{"formula": "AlN", "case": "S–vacancy defect pair (SN–VAl), charge +1, spin 3/2, about Cs symmetry, nucleus: N with 3 Al at 1.88 to 1.90 Å, with the most spin, mean of 3 alike", "xc": "hybrid DFT (HSE06)", "remark": "the ground state is unsure", "nitrogen-14 hyperfine interaction tensor eigenvalue closest to zero [MHz]": -2.58, "¹⁴N A-tensor eigenvalue of intermediate magnitude [MHz]": -2.62, "A(¹⁴N) principal value (largest in magnitude) [MHz]": 34.5, "part of the ¹⁴N hyperfine constant a_iso due to core-electron spin polarization [MHz]": -12.4}